Calculated properties

r²SCAN+rVV10 predicts that the (1 1 2) surface of Ba2Ag5Sn3 [P4mm] has a surface energy σ of 0.8 J m-2.

r²SCAN predicts that the (1 0 0) surface of CsTlF4 [Pbcm] has a surface energy σ of 0.3 J m-2.